First-principles data

- theta-CuGa2, -1.5% (001) biaxial strain: GGA-PBEsol (remark: without LO-TO splitting) ω_max(Γ) 244 1/cm
- NbW3 intermetallic in P4/mmm, No. 123: SevenNet-0 (machine-learned potential) (remark: without LO-TO splitting) ω_max(Γ) 176 1/cm
- InAlPAs in R3m, No. 160, +1% (0001) biaxial strain: PET-OMat-S (machine-learned potential) (remark: without LO-TO splitting) ω_max(Γ) 349 1/cm
- lead mercury sulfide (PbHgS2) in P3m1, No. 156: optB88-vdW (remark: without LO-TO splitting) ω_max(Γ) 268 1/cm
- ordered Ge0.125Si0.875 in Pm, No. 6, uniaxial strain ε = +2.4% along [001]: Tersoff (force field) (remark: without LO-TO splitting) ω_max(Γ) 525 1/cm
- barium tantalum iridium oxide (Ba2TaIrO6) in P4/mmm, No. 123: MACE-MPA-0 (machine-learned potential) (remark: without LO-TO splitting) ω_max(Γ) 639 1/cm
- scandium tantalate in P-4m2, No. 115: SevenNet-l3i5 (machine-learned potential) (remark: without LO-TO splitting) ω_max(Γ) 671 1/cm
- InAlAsSb in Pmm2, No. 25, +1% (001) biaxial strain, out-of-plane dimension fixed: PET-MAD-S 1.6 (machine-learned potential) (remark: without LO-TO splitting) ω_max(Γ) 319 1/cm
- 1T-platinum diselenide, -1% (0001) biaxial strain: vdW-DF-cx (remark: without LO-TO splitting) ω_max(Γ) 225 1/cm
- Y2TiAlO6 in P4/mmm: MACE-MPA-0 (machine-learned potential) (remark: without LO-TO splitting) ω_max(Γ) 711 1/cm
- CdZnSeTe in R3m: GGA-PBE (remark: without LO-TO splitting) ω_max(Γ) 173 1/cm
- Co2PtNi9 intermetallic in P4/mmm, No. 123: EAM (force field) (remark: without LO-TO splitting) ω_max(Γ) 312 1/cm
- 1T-niobium diselenide in P-3m1, No. 164: LDA (remark: without LO-TO splitting) ω_max(Γ) 312 1/cm
- GaSe, sheet: r²SCAN (remark: without LO-TO splitting) ω_max(Γ) 315 1/cm
- hafnium zirconium titanium oxide (HfZr2TiO8) in I-42m, No. 121: GGA-PBEsol (remark: without LO-TO splitting) ω_max(Γ) 733 1/cm
- cadmium(II) iodide, two-dimensional crystal: LDA (remark: without LO-TO splitting) ω_max(Γ) 154 1/cm